First-principles data

At the TASK level, interstitial F near the interface of amorphous HfO2 on amorphous InGa3Zn2O8 (0.1 Å into the amorphous HfO2 from interface 1, bonded to 1 Hf + 1 Zn at charge +1, bonded to 2 Hf + 1 Zn at charge -1) (remark: one site in one model; shallow levels aren't counted) shows a thermodynamically stable charge state with EF at the valence band maximum of amorphous InGa₃Zn₂O₈ of 0.00 e and a most stable charge state when EF lies at the CBM of a-InGa₃Zn₂O₈ of -1 e.
At the rev-vdW-DF2 level, SiClN(C(CH₃)(NCH(CH₃)₂))(CH(CH₃)₂) adsorbed on the mixed Ni/Si termination of NiSi(111) (remark: the surface itself rearranges) shows a shortest C-Si distance (adsorbate C, surface Si) of 2.02 Å, a shortest N-Si distance (adsorbate N, surface Si) of 1.74 Å, a minimum Si(ads)-Si(surf) bond distance of 2.39 Å, a shortest Si-Ni distance (adsorbate Si, surface Ni) of 2.40 Å, a C-C bond length of the adsorbed species of 1.53 Å and a max. C-N bond length (adsorbate) of 1.49 Å.
According to hybrid DFT (HSE06), a Cr(Ti) center in anatase titania (remark: this charge state isn't settled) has a Cr–O nearest-neighbour bond length for charge +3 of 1.60 Å, a Cr dopant offset from the lattice site at q = +3 of 0.25 Å, a Cr–O nearest-neighbour bond length for charge +1 of 1.64 Å, a Cr dopant offset from the lattice site at q = +1 of 0.14 Å, a Cr–O nearest-neighbour bond length for charge 0 of 1.78 Å and a Cr dopant offset from the lattice site at q = 0 of 0.09 Å.
At the r2SCAN+rVV10//rev-vdW-DF2 level, Sc(CH3C(O)CHC(CH2)O) adsorbed on Sc/Si-terminated ScSi(010) (axes c < a < b) (remark: the same calculation in rev-vdW-DF2 missed its lab check) shows a formation energy referenced to solid Sc and gas-phase CH₄, H₂O and H₂ of 2.48 eV.
According to r2SCAN on HSE06 geometries, an Auᵢ center in β-silicon nitride (P6₃/m, no. 176) (charge 0, spin 1/2, about C3h symmetry, nucleus: N with 3 Si at 1.75 to 1.77 Å, 2.54 Å from the atom with the most spin, mean of 3 alike) (remark: in a test radical the isotropic part was over 25% off the all-electron value) has an a_iso(¹⁴N) of 13.4 MHz and a ¹⁴N anisotropic hyperfine constant b (A∥ = a + 2b) of 4.72 MHz.
At the hybrid DFT (HSE06) level, a Sb(As) center in InAs (indium(III) arsenide) (Δμi = 0 for all elements, relative to the elemental phases) (remark: not checked against measurements) shows an energy of defect formation with the Fermi level at the gap centre of 0.47 eV, a stable charge state q at midgap EF of 0.00 e and an E_f(q = 0, EF = E_VBM) of 0.47 eV.
According to scalar-relativistic ωB97M-V, the strontium–rhenium neutral-atom pair in isolation (b = 0 trajectory on the lowest electronic state found, as a function of relative translational energy) (remark: not checked against measurements) has a classical turning point at 300 eV of 0.943 Å, a classical turning point at 1000 eV of 0.699 Å and a classical turning point at 3000 eV of 0.515 Å.
According to r2SCAN+rVV10, the Ruddlesden–Popper (RP) compound Ca₄Hf₃O₁₀ (SG P21/c, σij = 0) (remark: not checked against measurements; the Ruddlesden-Popper cell can't hold tilts that may lower it) has a fraction of O character at the top of the valence band of 0.94, a normalised weight w_Hf at the conduction band edge of 0.78, a normalised weight w_Ca at the conduction band edge of 0.15 and a normalised weight w_O at the conduction band edge of 0.07.
At the r2SCAN+rVV10 on rescaled rev-vdW-DF2 geometries level, P in place of one Al atom 5.7 Å below the Al-terminated NiAl(100) surface (remark: the same calculation in rev-vdW-DF2 missed its lab check on pure metals; the clean slab may be magnetic; run without spin, though it may be magnetic) shows an energy change on replacing one aluminum atom with phosphorus drawn from gaseous PH₃ less 3/2 H₂, the removed atom going to solid aluminum of 1.10 eV.
According to B2GP-PLYP-D3(BJ)//ωB97X-D3(BJ), the gas-phase dissociation AsEt → As + C2H5 (remark: not checked against measurements) has a BDE at 0 K of 2.20 eV.
At the scalar-relativistic ωB97M-V level, the strontium–silver neutral-atom pair in isolation (lowest electronic state found, classical scattering, repulsive part of the potential, vs. center-of-mass energy) (remark: not checked against measurements) shows a momentum transfer cross-section σmt at a collision energy of 100 eV of 4.83 Å², a momentum transfer cross-section σmt at a collision energy of 300 eV of 3.09 Å², a momentum transfer cross-section σmt at a collision energy of 1000 eV of 1.77 Å² and a momentum transfer cross-section σmt at a collision energy of 3000 eV of 0.927 Å².
At the HSE06 on r2SCAN geometries level, an In atom (neighbours O at 2.07, 2.10, 2.15, 2.19 and 2.31 Å; nearest metal Ga at 3.18 Å; 5.01 Å from the defect) at an O vacancy (charge +1; the missing O was bonded to 1 Ga and 3 Zn; nearest metals Ga at 1.8 Å, Zn at 1.9 Å, Zn at 2.3 Å, Zn at 2.7 Å and Zn at 3.0 Å) in amorphous phase of In-Ga-Zn-O with 1:3:6 cation stoichiometry (remark: not checked against measurements; a learned potential made the glass; this method's Ga and In couplings were 30 to 70% too small in two measured radicals; the isotropic part lacks core polarization; this form is never the stable one in HSE06) shows a ¹¹⁵In isotropic hyperfine coupling constant of 56.9 MHz, a ¹¹⁵In HFCC (smallest-magnitude principal component) of 54.9 MHz, a second-strongest principal hyperfine coupling to the indium-115 nucleus of 55.0 MHz and a largest-magnitude principal value of the ¹¹⁵In hyperfine tensor of 60.8 MHz.
At the DFT (r2SCAN) level, B substituting for Si at the metastable form of the coincidence interface of tetragonal MoSi2(110) with O-terminated α-quartz SiO2(0001) (substituting at the Si site of greatest compression, areal density one solute per 1.59 nm², 9:7 cell matching, rotation angle 19°, SiO₂ in-plane strains of 4.4% and 4%) (remark: not checked against measurements; an idealized interface, with no sites tried inside the SiO2; the partner has distorted; the clean interface may be only metastable; the host has moments that may be an artifact) shows an energy of the segregated solute minus that of the solute on a substitutional site in bulk MoSi₂ of -0.55 eV.
At the DFT-PBEsol level, the band of the antisymmetric Mo-O stretch of O bonded to two Al and Mo (mixed with the bend of OH bonded to two Al; skeletal bend at Al bonded to six O; one mode per cell) at the reacting site after the step O-H* + O-MoF5* → (O)2MoF4* + HF (earlier: MoF6 binds at O-H and loses F as HF) on hydroxyl-covered (0001) face of alpha-Al₂O₃ with 15.3 bridged OH groups/nm² (1.4 nm² supercell) (remark: not checked against measurements; the product may have lower forms; less sure, as it couples to atoms that were held) shows an integrated IR absorption intensity per cell, polarised along the surface normal of 27 km/mol.
At the DFT (r2SCAN) level, Heusler Ni₂ZrIn (Fm3̄m, no. 225) (geometry optimized at the r²SCAN level) shows a ρ₀ × λ, isotropic constant electron mean free path of 10.6 ×10⁻¹⁶ Ω m².
At the LC-ωPBE-D3(BJ)/SMD//B3LYP-D4 level, Ge–O bond cleavage in Ge(OH)₃-OGeH₃ (a cluster model of GeO₂) by HF together with H₃O⁺ in aqueous solution (3 additional explicit water molecules, 1 M preassociated etchant, associative pathway) (remark: this method missed its lab check) shows a relative Gibbs energy of the post-reaction complex (25 °C, separated reactants as zero) of 15.3 kJ mol⁻¹.
At the rev-vdW-DF2 level, CH₃N adsorbed on CsCl-type RuSi(110) with Ru/Si termination shows a shortest N-Si distance (adsorbate N, surface Si) of 1.76 Å, a shortest N-Ru distance (adsorbate N, surface Ru) of 2.11 Å, an intra-adsorbate C–H bond length of 1.10 Å and an intra-adsorbate C–N bond length of 1.46 Å.
According to scalar-relativistic r2SCAN, the oxygen–silver neutral-atom pair in isolation (lowest-energy electronic solution found) has a gap from the lowest to the next electron configuration found with the atoms 0.25 Å apart of 0.07 eV, a gap from the lowest to the next electron configuration found with the atoms 0.3 Å apart of 0.85 eV, a gap from the lowest to the next electron configuration found with the atoms 0.35 Å apart of 0.98 eV, a gap from the lowest to the next electron configuration found with the atoms 0.4 Å apart of 0.57 eV, a gap from the lowest to the next electron configuration found with the atoms 0.45 Å apart of 0.64 eV and a gap from the lowest to the next electron configuration found with the atoms 0.9 Å apart of 0.86 eV.
According to harmonic transition-state theory on optB88-vdW//rev-vdW-DF2, the reaction TiNF3* → TiF3* + N* on N/Ti-terminated TiN(100) (remark: the same calculation in rev-vdW-DF2 missed its lab check on barriers; the saddle has no imaginary mode on a rigid slab) has a log10(k1/s⁻¹), forward step, T = 200 °C of -15.1, a log10(k1/s⁻¹), forward step, T = 300 °C of -9.9, a log10(k1/s⁻¹), forward step, T = 400 °C of -6.3 and a log10 of the reverse rate constant in s⁻¹ at 300 °C, per site at unit coverages of 13.1.
According to r2SCAN+rVV10, wurtzite GaN with Nd on 25% of the cation sites (stress-free, one quasi-random Ga36Nd12N48 cell, single domain) (remark: this method missed its lab check) has a piezoelectric strain coefficient d33 of 8.0 pm/V, a piezoelectric strain coefficient d31 of -4.2 pm/V, a piezoelectric strain coefficient d15 of -7.4 pm/V and a film piezoelectric modulus d33,f under substrate clamping, along c of 4.44 pm/V.
At the ωB97M-V//PBE0-D3(BJ) level, the gas-phase reaction Pt(PF3)4 → Pt(PF3)3 + PF3 (remark: not checked against measurements) shows a bond dissociation enthalpy at 298 K of 114.6 kJ mol⁻¹, a ΔrG (298 K, 1 bar) of 50 kJ mol⁻¹, a ΔrG (500 K, 1 bar) of 4 kJ mol⁻¹ and a ΔrG (700 K, 1 bar) of -41 kJ mol⁻¹.
According to DFT (r2SCAN), an O atom (neighbours Zn at 1.90 Å (which has 4 O), In at 2.04 Å (4 O), In at 2.15 Å (5 O); 2.36 Å from the defect) at an O vacancy holding one H (charge 0; as H on metal; the missing O was bonded to 2 In and 1 Zn; nearest metals In at 1.8 Å, In at 1.9 Å, Zn at 2.2 Å, Zn at 2.5 Å and In at 3.5 Å) in reduced-density amorphous InGaZnO₄ (ρ = 5.24 g cm⁻³) (remark: a learned potential made the glass; this form is never the stable one in HSE06) has an atomic s spin population ρs in the PAW sphere of 0.005 electrons and an atomic p spin population (PAW sphere) of 0.081 electrons.
At the hybrid DFT (HSE06) level, a Mo(C) center in 3C-silicon carbide (F4̄3m, no. 216) shows a maximum stable charge state, q_max of 2 e and a minimum stable charge q_min of 0.00 e.
According to transition-state theory on optB88-vdW//r2SCAN+rVV10, the reaction [C4H9S]* + Hf(NMe2)4 → NMe2* + [C4H9S]Hf(NMe2)3 (Hf(NMe2)4 = tetrakis(dimethylamido)hafnium) at a full inhibitor layer of butanethiol (bound by BuSH → C4H9S* + ½ H2; 5.6 per nm²) on bare Cu(110) (1.08 nm² cell, gas at 10 Pa) (remark: not checked against measurements; a structure isn't fully relaxed; a surface atom is drawn up, over an unknown barrier; an inhibitor lifts off the surface, over an unknown barrier; from a constrained structure, not a true saddle; includes a rearrangement of the surface; the top may be a constrained point on the way into the layer; with estimated vibrations) has an Ea(from adsorbed state, 250 °C) in the Arrhenius rate law of 2.36 eV, a log10 of the surface reaction rate constant relative to the adsorbed state, k in s⁻¹, T = 250 °C of -12.9 and a base-10 logarithm of the reactive sticking coefficient, 250 °C of -25.5.
At the harmonic transition-state theory on optB88-vdW//rev-vdW-DF2 level, CH₃F(ads) → CH₃(ads) + F(ads) on the W(110) surface (remark: the same calculation in rev-vdW-DF2 missed its lab check on barriers) shows a log10(k1/s⁻¹), forward step, T = 200 °C of 6.3, a log10(k1/s⁻¹), forward step, T = 300 °C of 7.5, a log10(k1/s⁻¹), forward step, T = 400 °C of 8.4, a log10 of the reverse rate constant in s⁻¹ at 300 °C, per site at unit coverages of -10.7 and a base-10 logarithm of the reactive sticking coefficient at 300 °C of -4.4.
At the hybrid DFT (HSE06) level, a Fe(Hf) center in m-hafnia (charge +2, spin 3, about C1 symmetry, nucleus: Fe with 6 O at 1.80 to 2.21 Å, part of the defect and with the most spin) (remark: transition-metal guests' couplings missed their lab check; a lower, rearranged state exists; the orbital term is left out, and may be large) shows a principal value of A(⁵⁷Fe) closest to zero of -4.74 MHz, a principal component of the ⁵⁷Fe hyperfine tensor (second largest in magnitude) of -11.2 MHz, a ⁵⁷Fe hyperfine A-tensor principal value (largest in magnitude) of -11.4 MHz and a core spin-polarisation part of the isotropic HFCC a_iso of ⁵⁷Fe of -20.8 MHz.
According to scalar-relativistic r2SCAN, the beryllium–oxygen neutral-atom pair in isolation (lowest state found, φ defined by V(r) = (Z_1Z_2e²/4πε_0r)φ(r)) (remark: not checked against measurements) has a screening function at r = 0.25 Å of 0.279, a screening function at r = 0.3 Å of 0.222, a screening function at r = 0.35 Å of 0.180, a screening function at r = 0.4 Å of 0.149, a screening function at r = 0.45 Å of 0.126 and a screening function at r = 0.5 Å of 0.109.
At the ωB97M-V//PBE0-D3(BJ) level, the gas-phase reaction SiH3(NC4H8) → SiH3 + NC4H8 (NC4H8: pyrrolidino) (remark: not checked against measurements) shows a bond dissociation enthalpy at 298 K of 371.7 kJ mol⁻¹, a ΔrG (298 K, 1 bar) of 323 kJ mol⁻¹, a ΔrG (500 K, 1 bar) of 288 kJ mol⁻¹ and a ΔrG (700 K, 1 bar) of 253 kJ mol⁻¹.
According to optB88-vdW//rev-vdW-DF2, splitting of chemisorbed AlH₂ into adsorbed AlH and a hydrogen adatom on Al-terminated Al₃Ti(110) (remark: this method puts whole depositions too far uphill) has a ΔEr (each adsorbed species calculated separately) of 0.08 eV.
At the ωB97X-D3(BJ) level, gaseous Si(NMe2)3⁺ (singlet, cation of: tris(dimethylamido)silicon) shows a Hirshfeld charge on Si of 0.62 e and a charge per NMe2 ligand (Hirshfeld) of 0.13 e.
According to ωB97X-D3(BJ), the gas-phase ligand-exchange TS for Rh(CH₂CHCH₂)₃ + SiH(CH₃)₃ → RhH(CH₂CHCH₂)₂ + Si(CH₂CHCH₂)(CH₃)₃ (on the S = 0 spin surface) has an imaginary frequency magnitude of 202 cm-1, an internuclear distance R(Rh–Si) of the additional bond between the two reactant fragments of 2.55 Å, an order of the additional rhodium-silicon bond between the two reacting species from Mayer analysis of 0.40 and a sum of Hirshfeld atomic charges Σq over the fragment from reactant 1 of 0.08 e.
At the r2SCAN + harmonic transition-state theory level, H migration by the interstitial mechanism in TiSi2 (Fddd) (no tunneling, with a the shortest axis and c the longest, in the fastest direction, along [010]) (remark: not checked against measurements) shows a log10 of the diffusion coefficient in m²/s at 100 °C of -11.7, a log10 of the diffusion coefficient in m²/s at 400 °C of -9.4, a log10 of the diffusion coefficient in m²/s at 800 °C of -8.2, an Arrhenius activation energy Ea of diffusion at 400 °C of 0.39 eV and a log₁₀[D₀/(m² s⁻¹)] at 400 °C of -6.5.